{"formula": "InCu2LaO4", "sg": "C2/m", "case": "N atom occupying an O lattice site (N_O) (2-fold site), ε_biaxial = +2%, strain plane (001) in the ordered-cell basis, N doping level 25%", "xc": "PBE", "lattice parameter a [Å]": 11.92, "b [Å]": 3.716, "lattice constant c [Å]": 6.146, "average distance from the dopant site to its nearest neighbor [Å]": 1.774, "relative change in mean atomic volume [%]": 0.222}